monoclinic Sn<sub>2</sub>Si<sub>8</sub>GeC in Cm; SCAN (remark: doubtful: it includes the strain energy of another functional's geometry); energy of formation: 0.20 eV/atom